First-principles data

When the point defect Ir_{i} in sapphire (Al2O3) (charge -1, atom: Al with 5 O at 1.75 to 2.25 Å and 1 Ir at 2.20 Å, 2.2 Å from the defect) is calculated with PBEsol ΔSCF on r2SCAN geometries (remark: such values missed their lab check, which had only other elements), the core-level Al 2p binding-energy shift (relative to the perfect crystal) is -1.29 eV.